crystal & symmetry & case & functional & remark & result \\
\hline
orthorhombic BTa & Cmcm & r2SCAN structure, axes c < a < b & HSE06 + Boltzmann transport with a constant mean free path & the same calculation in r2SCAN missed its lab check & Hall carrier concentration n$_H$ at 295 K (from the magnitude of the mean R$_H$) 0.966 ×10²² cm⁻³; μ$_H$/λ at 295 K (mean free path λ in nm) 4.39 cm²/Vs \\
the reaction PH* → H* + P* on Ir(111) & - & - & r2SCAN+rVV10//rev-vdW-DF2 & the same calculation in rev-vdW-DF2 missed its lab check; the saddle is mainly another motion than the bond's breaking & activation barrier relative to the adsorbed reactant 0.48 eV \\
the gas-phase dissociative ionization e⁻ + SnCl2Br → SnClBr⁺ + Cl + 2 e⁻ & - & - & ωB97M-V//ωB97X-D3(BJ) & not checked against measurements & thermochemical threshold at 0 K 11.60 eV \\
chlorine-passivated Si(100)-2×1 surface with a single Cl on every dimer atom & - & surface Si atom (bonded to Cl and 2 Si, and to S of the adsorbate; 1.9 Å below the adsorbate-free surface's top heavy atom) beside reacted SO2 (inserted into a surface Si-Si bond), coverage 0.85 per nm² & r2SCAN ΔSCF on r2SCAN+rVV10 geometries & its lab check passed, but had no case like this; other products may be lower & Si 2p3/2 core ionization energy (relative to the vacuum level of the surface with no adsorbate, calibrated using one experimental peak) 105.94 eV; XPS chemical shift of Si 2p3/2 from the substrate component 1.02 eV; initial-state contribution to the Si 2p3/2 core-level shift relative to the substrate peak 0.76 eV; final-state contribution to the Si 2p3/2 core-level shift relative to the substrate peak 0.26 eV \\
monoclinic HfO$_2$ & P2$_1$/c & oxygen-site vacancy complexed with oxygen-site nitrogen (VO–NO), charge +1, on the O site with 3 Hf at 2.04 to 2.14 Å and the O site with 4 Hf at 2.14 to 2.25 Å & DFT-r2SCAN & such values missed their lab check & initial-state O 1s core-level binding energy shift relative to the pristine crystal for an atom 3.0 Å from the defect center (higher value of 2 inequivalent site types at that distance) 0.33 eV; O 1s initial-state CLS (binding-energy scale, perfect-crystal reference) of one atom at a distance of 3.3 Å from the defect centre 0.27 eV; O 1s initial-state CLS (binding-energy scale, perfect-crystal reference) of one atom at a distance of 3.4 Å from the defect centre 0.35 eV; O 1s initial-state CLS (binding-energy scale, perfect-crystal reference) of one atom at a distance of 3.9 Å from the defect centre 0.49 eV; O 1s initial-state CLS (binding-energy scale, perfect-crystal reference) of one atom at a distance of 4.0 Å from the defect centre 0.35 eV; O 1s initial-state CLS (binding-energy scale, perfect-crystal reference) of one atom at a distance of 5.0 Å from the defect centre 0.58 eV \\
the gas-phase reaction Si(CH3)3(N(CH3)2) + Si(OH)(OSiH3)3 → Si(OH)(CH3)3 + Si(OSiH3)3(N(CH3)2) & - & second reactant: a molecular model of a lone silanol; surface modeled: silica & transition-state theory with Eckart tunneling on PW6B95-D3(BJ)//ωB97X-D3(BJ) & not checked against measurements; part of the path wasn't followed, so the barrier may be higher & log10 of the bimolecular rate constant in cm³/(molecule·s) at 100 °C (high-pressure limit) -29.3; log10 of the bimolecular rate constant in cm³/(molecule·s) at 200 °C (high-pressure limit) -27.2; log10 of the bimolecular rate constant in cm³/(molecule·s) at 300 °C (high-pressure limit) -25.8; log10 of the bimolecular rate constant in cm³/(molecule·s) at 400 °C (high-pressure limit) -24.7 \\
model native oxide of Cu: Cu$_2$O(100), bridging OH coverage 5.6 per nm² & - & reaction O-[C4H12NSi]* + Ru(EtCp)2 → O-Ru(EtCp)* + [C4H12NSi]EtCp (Ru(EtCp)2 = bis(ethylcyclopentadienyl)ruthenium) at a full inhibitor layer of bis(dimethylamino)dimethylsilane (bound by SiMe2(NMe2)2 + H* → SiC4H12N* + C2H7N; 1.4 per nm²), less one molecule per cell,, 1.43 nm² cell & rev-vdW-DF2//r2SCAN+rVV10 & not checked against measurements; from a constrained structure, not a true saddle & saddle-point energy relative to the isolated reactants 3.61 eV; energy barrier with respect to the adsorbed state 4.66 eV \\
α-Al$_2$O$_3$ & R-3c & aluminum-site osmium (OsAl), net spin 3 μB at charge +2 and 2 μB at charge +1 & DD-r2SCAN & - & (+2/+1) defect level above the top of the valence band 3.17 eV; (+2/+1) defect level below the bottom of the conduction band 6.98 eV \\
elementary step HCOOH* → HCOO* + H* on Br-covered Mo(110) with 5.3 preadsorbed Br atoms per nm² & - & 1.12 nm² cell & RPBE//rev-vdW-DF2 & the layer rearranges into a higher form than its reference, and a lower one may exist & reverse reaction barrier with respect to separately adsorbed products 1.39 eV; ΔΔE_TS (covered − clean, each vs. gas phase) 0.43 eV \\
single Cu adatom on C2/m CuAl(20-1) with mixed Al/Cu termination & - & ideal cut, cell with β = 125° & DFT-r2SCAN & not checked against measurements; a lower path may exist; a lower form of the defect may exist; another, rearranged cut of this plane is lower; this ideal face wouldn't be stable in equilibrium & hTST prefactor for jumps across [0-10] 16 THz; size of the imaginary frequency along the reaction coordinate at the transition state, jump across [0-10] 1.9 THz \\
isolated Mn⁰–Nb⁰ atom pair & - & lowest electronic state found, relative to the separate atoms & scalar-relativistic CCSD(T) & not checked against measurements & pair interaction energy at an interatomic distance of 0.35 Å 4591.2 eV; pair interaction energy at an interatomic distance of 0.4 Å 3193.7 eV; pair interaction energy at an interatomic distance of 0.45 Å 2292.3 eV; pair interaction energy at an interatomic distance of 0.5 Å 1676.1 eV; pair interaction energy at an interatomic distance of 0.6 Å 945.2 eV; pair interaction energy at an interatomic distance of 0.7 Å 526.5 eV \\
amorphous GeO2 & - & reaction Ge-O + HF → Ge-F + H-O of one molecule with one Ge-O bond, at one 1.76 Å bond picked as typical, with the attacked Ge bonded to O at 1.75, O at 1.76, O at 1.77 and O at 1.77 Å, and the leaving O to 2 Ge at an angle of 126° to the bond & transition-state theory on r2SCAN+rVV10 & not checked against measurements; a learned potential made the glass; the attacked bond doesn't fully break; no tunnelling or back reaction & log10 of the pre-exponential factor in s⁻¹ at 900 °C, including the zero-point contribution 12.8 \\
unsupported (010) nanosheet comprising 6 cationic layers of m-ZrO$_2$ (P21/c) & - & with 2 × (O added as a peroxide) on each face per 27 Å² cell & r2SCAN+rVV10 & not checked against measurements & magnitude of the in-plane relative cation–anion displacement in the middle of the slab 0.048 angstrom; out-of-plane polar displacement of cations relative to anions at the film centre (magnitude) 0.000 angstrom \\
the Zr vacancy on Al-terminated D023 Al3Zr(101) & - & ideal cut, lowest-energy termination & DFT-PBEsol & not checked against measurements & effective energy of formation at 300 °C with respect to the bulk stoichiometric crystal 0.59 eV \\
splitting of Zn(C$_2$H$_5$)F* into co-products ZnF* and C$_2$H$_5$* on the (110) face of tungsten & - & - & optB88-vdW//rev-vdW-DF2 & the same calculation in rev-vdW-DF2 missed its lab check; no saddle, as the path falls straight to the products; further bonds break past the saddle & apparent activation energy along the proposed path, relative to the reactant in the gas phase -2.11 eV \\
4H-CSi & - & carbon-site lithium (LiC), 4H polytype, quasi-cubic (k) C site, charge -1, Li relaxed off the site, like an interstitial beside a vacancy, no free-carrier scattering, 1e20 defects/cm³, 300 K, relaxation-time approximation & r2SCAN + T-matrix and Boltzmann transport & this method missed its lab check on dopants that give free carriers; the defect's scattering is probably a little low & frequency at which the cumulative κ$_L$ reaches 50% of its total 2.6 THz; phonon MFP at 50% thermal conductivity accumulation 1600 nm \\
gaseous AlMe2(GeH3) & - & name: (germyl)dimethylaluminium & PBE0-D3(BJ)//ωB97X-D3(BJ) & not checked against measurements & vertical IP 8.98 eV; adiabatic IP 8.17 eV; AEA 0.59 eV; negative-ion vertical detachment energy 1.33 eV \\
wurtzite Ga0.75Sc0.25N with Al on 8.33% of the cation sites & - & stress-free, one quasi-random Ga32Sc12Al4N48 cell, lowest unconstrained path found for polarization reversal in 48 formula units & HSE06 on r2SCAN+rVV10 geometries & - & theoretical band gap (at the transition state) 3.40 eV \\
GaN (wurtzite), Ca content 8.33% and Zr content 8.33% of cation sites & - & (0001) film at 0% biaxial strain, one quasi-random Ga40Ca4Zr4N48 cell & r2SCAN+rVV10 & this method missed its lab check & ε$_∞$ perpendicular to c 5.73; optical dielectric constant along the c-axis 5.90 \\
SiH$_2$N(CH$_3$)$_2$ on Si-terminated TaSi$_2$(10-12) & - & - & optB88-vdW//rev-vdW-DF2 & the same calculation in rev-vdW-DF2 missed its lab check & formation energy with CH$_4$(g), NH$_3$(g), SiH$_4$(g) and H$_2$(g) as reference species -0.09 eV \\
monoclinic HfO$_2$ (P21/c) alloyed with La and Ta at 12.5% and 12.5% of the metal sites, respectively & - & stress-free, one quasi-random Hf24La4Ta4O64 cell & r2SCAN+rVV10 & - & La effective coordination number 6.6; mean bond length of lanthanum atoms 2.350 angstrom; Hf effective coordination number 6.7; mean bond length of hafnium atoms 2.134 angstrom; Ta effective coordination number 6.4; mean bond length of tantalum atoms 2.043 angstrom \\
amorphous SiO$_2$ with 4.1 OH groups/nm² & - & C atom (in a molecule with no bond to the surface; bonded to O and Ru; one of 2 alike) of intact adsorbed RuCpEt(CO)2, coverage 0.69 per nm² & r2SCAN on r2SCAN+rVV10 geometries & one small patch, and a learned potential made the glass; the surface is metastable, as it has a lower form & ground-state q$_{Bader}$(C) 0.98 e; QTAIM charge of C in the presence of the core hole, including the hole's charge 0.38 e; Bader electrons gained by the adsorbate upon core-hole creation (overestimates the charge transfer) 0.05; initial-state ΔBE(C 1s) range across like atoms (max − min) 0.22 eV \\
rutile TiO2 with 2 La for Ti and 1 O vacancy in 8 formula units & - & lowest arrangement found, (110) film at -2% biaxial strain, space group P1, the ideal rutile cell's axes a ≤ b & r2SCAN+rVV10 & this method missed its lab check; the rutile cell is probably only metastable; the rutile cell is partly reconstructed; for one orientation of the dopants; r2SCAN+rVV10 missed a lab check of how strain shifts anatase's soft mode; undoped rutile TiO2 comes out much too soft & soft-mode frequency along the a axis 173 cm⁻¹; b-axis soft-mode frequency 228 cm⁻¹; c-axis soft-mode frequency 125 cm⁻¹; relative contribution of the soft mode to the lattice dielectric constant along a 0.08; Δε$_{soft}$/ε$_{ion}$ along b 0.13; Δε$_{soft}$/ε$_{ion}$ along c 0.24 \\
an extra F atom in amorphous Ti35Al15N50 & - & in one cell, at the highest saddle of the easiest endless path, with nearby atoms Ti 1.91, Al 1.93, Ti 2.41 Å away, without zero-point energy & RPBE on rescaled r2SCAN geometries & not checked against measurements; the glass itself settled at a saddle, which makes this unsure; for H in metallic glasses such barriers are mostly above the measured ones; a learned potential made the glass & E$_a$,perm (per atom, vs. F$_2$ gas) -2.02 eV; diffusion barrier 2.35 eV \\
hydroxylated cubic bixbyite In$_2$O$_3$(111) at a bridging OH coverage of 3.4 per nm² & - & gain peak (mostly the symmetric C-H stretch of CH3 bonded to Si; the higher in wavenumber of 2 such) in the infrared difference spectrum (after less before, reacting groups only, field normal to the surface, 20 cm-1 line width) of the step O-H* + SiMe3(NMe2) → O-SiMe3* + HNMe2, 1.8 nm² cell & r2SCAN+rVV10 & such values missed their lab check in r2SCAN+rVV10; noisy force constants; the product may have lower forms & band position (harmonic approximation) 2999 cm⁻¹ \\
bare Ru(0001) & - & reaction [C5H5N]* + Ru(PhEt)(Et-chd) → [C5H5N]Ru(PhEt)* + Et-chd (Ru(PhEt)(Et-chd) = (1-ethyl-1,4-cyclohexadiene)(ethylbenzene)ruthenium) at a full inhibitor layer of pyridine (bound by pyridine → pyridine*; 2.5 per nm²), 1.57 nm² cell & optB88-vdW//r2SCAN+rVV10 & not checked against measurements; a spectator ligand has slipped on or left its metal & ΔE$_r$ for non-interacting reactants going to non-interacting products -0.59 eV \\
amorphous In-Ga-Zn oxide (In:Ga:Zn = 1:3:6) & - & In atom (with a share of the trapped electrons; neighbours O at 2.09, 2.18, 2.32, 2.57 and 2.61 Å; nearest metal Zn at 2.78 Å; 1.91 Å from the defect) at an O vacancy (charge 0; the missing O was bonded to 1 In and 2 Zn; nearest metals Zn at 1.6 Å, Zn at 1.7 Å, In at 1.9 Å, Zn at 3.0 Å and Zn at 3.0 Å) & LAK ΔSCF on r2SCAN geometries & not checked against measurements; a learned potential made the glass & In 3d chemical shift in binding energy, referenced to the average of all In sites in the defect-free film -0.09 eV \\
pristine TiN(100) & - & reaction Ru(EtCp)(dmpd) → Ru(dmpd)* + EtCp* (Ru(EtCp)(dmpd) = (2,4-dimethylpentadienyl)(ethylcyclopentadienyl)ruthenium) at a full inhibitor layer of acetylacetone (enol) (bound by Hacac → C5H7O2* + ½ H2; 3.4 per nm²), 1.78 nm² cell, gas at 10 Pa & transition-state theory on r2SCAN+rVV10 & not checked against measurements; a surface atom is drawn up, over an unknown barrier; from a constrained structure, not a true saddle; its electronic state is in doubt; the final products' energy is unknown; with estimated vibrations & common logarithm of the net per-site reaction rate in s⁻¹ at 150 °C, competition from other reactions ignored -57.8; common logarithm of the net per-site reaction rate in s⁻¹ at 250 °C, competition from other reactions ignored -47.0; common logarithm of the net per-site reaction rate in s⁻¹ at 350 °C, competition from other reactions ignored -39.6 \\
amorphous InGaZnO4 of low density (4.75 g/cm³) & - & O atom (of a hydroxyl; neighbours In at 2.24 Å (which has 6 O), In at 2.25 Å (6 O), In at 2.26 Å (5 O); H at 0.976 Å; 0.98 Å from the defect) at interstitial H (charge -1; as a hydroxyl; nearest metals In at 2.7 Å, In at 2.8 Å, In at 2.8 Å, Ga at 2.8 Å and Ga at 2.9 Å) & LAK on r2SCAN geometries & such values missed their lab check; a learned potential made the glass; it may ionize in a larger cell; metals trap two of the electrons, and in HSE06 such forms are almost never as stable as charge +1; includes a lasting rearrangement of the glass & NQCC C_Q for ¹⁷O -5.84 MHz; quadrupole asymmetry parameter η 0.38 \\
gaseous W(C6H6)(CO)3 & - & name: (benzene)tricarbonyltungsten & ωB97M-V//ωB97X-D3(BJ) & - & energy of the relaxed cation relative to the cation at the neutral geometry -0.24 eV \\
a-In–Ga–Zn–O with cation ratio In:Ga:Zn = 5:1:3 & - & O atom (bonded to 1 In, 1 Ga and 2 Zn; to 1 Ga and 2 Zn without the defect; 2.46 Å from the defect) at interstitial H (charge -1; as a hydroxyl; nearest metals Zn at 2.4 Å, Zn at 2.4 Å, In at 2.7 Å, In at 2.7 Å and Ga at 2.7 Å) & LAK on r2SCAN geometries & such values missed their lab check; a learned potential made the glass; it may ionize in a larger cell; metals trap two of the electrons, and in HSE06 such forms are almost never as stable as charge +1 & NQCC C_Q for ¹⁷O -2.77 MHz \\
La-doped polar orthorhombic ZrO$_2$ (Pca2₁) with La on 6.25% of cation sites and charge-compensating vacancies on 1.56% of O sites & - & (001) film at -3% biaxial strain, one quasi-random Zr30La2O63 cell, single domain, axis 1 the long one and 3 along the polarization as counted from fluorite & r2SCAN+rVV10 & not checked against measurements & elastic constant C$_{44}$ 85 GPa; elastic constant C$_{55}$ 91 GPa; elastic constant C$_{66}$ 130 GPa \\